1. MnP-type platinum monogermanide (011) [Pnma]: DFT (r2SCAN) work function 4.80 eV
2. Cu4Hg8Ga3IrS16 [I-4]: DFT (r2SCAN) volume per atom 22.0 Å³ per atom